We ran DFT (LDA) on CaPtCuGa2 (space group I-4m2) and found that its electronic density of states near the Fermi level (within about 0.2 eV) is 0.497 states/eV per atom.
When a (100)-oriented surface of BaPt2GeBi (space group No. 11) (4.8 Å slab) is calculated with HISS (remark: doubtful), the electronic density of states near the Fermi level (within about 0.2 eV) is 0.666 states/eV per atom.
When a (110)-oriented surface of Ni2PtSc3 (space group No. 123) (9.0 Å slab) is calculated with BEEF-vdW, the electronic density of states near the Fermi level (within about 0.2 eV) is 0.623 states/eV per atom.
We ran DFT (PBEsol) on a (001)-oriented surface of GaAg6Au5 (space group No. 71) (17.9 Å slab) and found that its electronic density of states near the Fermi level (within about 0.2 eV) is 0.270 states/eV per atom.
When a film, in (11-20) orientation, of Ga2AuBa (slab thickness of about 9 Å, surface indexed in the ordered cell) is calculated with DFT (LDA), the electronic density of states near the Fermi level (within about 0.2 eV) is 0.502 states/eV per atom.
When a (010)-oriented surface of Sn4CuNiCa2 (space group No. 38) (8.7 Å slab) is calculated with BEEF-vdW, the electronic density of states near the Fermi level (within about 0.2 eV) is 0.513 states/eV per atom.
We ran DFT (PBEsol) on a (001)-oriented surface of CuIrRu (space group No. 129) (10.8 Å slab) and found that its electronic density of states near the Fermi level (within about 0.2 eV) is 1.010 states/eV per atom.
We ran BLYP on ordered W1.5Mo0.5Cr (space group No. 123) and found that its electronic density of states near the Fermi level (within about 0.2 eV) is 0.555 states/eV per atom.